{"compound": "a-InGaZnO4", "system": "O atom (bonded to 1 In and 2 Ga; 3.27 Å from the defect) at interstitial H (charge -1; as a hydroxyl; nearest metals Ga at 2.6 Å, Zn at 2.6 Å, Zn at 2.7 Å, In at 3.0 Å and Ga at 3.2 Å)", "method": "LAK on r²SCAN geometries", "remark": "such values missed their lab check; a learned potential made the glass; it may ionize in a larger cell; metals trap two of the electrons, and in HSE06 such forms are almost never as stable as charge +1; includes a lasting rearrangement of the glass", "¹⁷O C_Q [MHz]": 4.19}